First-principles data

Ti3AlC2 (P63/mmc) by GGA-PBE => formation energy from the elements -0.82 eV per atom
Ca3SnS (Pm-3m) by AM05 => formation energy from the elements -1.19 eV per atom
Ca3SiS (P3m1) by r2SCAN+SOC => formation energy from the elements -0.95 eV per atom
Ge9Si (R3m) by SevenNet-0 (machine-learned potential) => formation energy from the elements 0.00 eV per atom
Hg2ZnTe3 (C2) by GGA-PBE => formation energy from the elements -0.18 eV per atom
CuZnO2 (P-4m2) by rSCAN (remark: doubtful: it includes the strain energy of another functional's geometry) => formation energy from the elements -1.07 eV per atom
Fe2Co3Pt (Cmmm) by revPBE (remark: doubtful: it includes the strain energy of another functional's geometry) => formation energy from the elements 0.00 eV per atom
NbMo3S6Se2 (Pm) by DFT-LDA (remark: doubtful: it includes the strain energy of another functional's geometry) => formation energy from the elements -1.08 eV per atom